DFT results

Interstitial Ta in monoclinic HfO2 [P21/c] (charge 0, spin 1/2, about C1 symmetry, nucleus: Hf with 7 O at 2.03 to 2.26 Å, 5.19 Å from the atom with the most spin) was studied in r²SCAN on HSE06 geometries, where its net spin on the atom (in its Voronoi cell) equals 0.007 electrons. Within DD-PBE0 on HSE06 geometries, a nearest-neighbor C(Si)–C(i) pair in Si-I (charge -1, spin 1/2, about C2v symmetry, nucleus: Si with 4 Si at 2.34 to 2.36 Å, 3.43 Å from the atom with the most spin, mean of 4 alike) is found to have a net spin on the atom (in its Voronoi cell) of 0.028 electrons. Within HSE, a nearest-neighbor P(Si)–v(C) pair in 4H-SiC (4H polytype, charge 0, spin 1/2, on the quasi-cubic site of C and the quasi-cubic site of Si, about Cs symmetry, nucleus: Si with 3 C at 1.89 Å, with the most spin) is found to have a net spin on the atom (in its Voronoi cell) of 0.393 electrons, a net s spin on the atom (in its PAW sphere) of 0.050 electrons, a net p spin on the atom (in its PAW sphere) of 0.149 electrons and a net d spin on the atom (in its PAW sphere) of 0.001 electrons. Ge(N) in β-Si3N4 (charge 0, spin 1/2, on the N site with 3 Si at a mean 1.73 Å, about C3h symmetry, nucleus: Si with 4 N at 1.71 to 1.74 Å, 4.4 Å from the atom with the most spin, mean of 6 alike) was studied in DD-PBE0 on HSE06 geometries (remark: this charge is never the stable one), where its net spin on the atom (in its Voronoi cell) equals 0.002 electrons.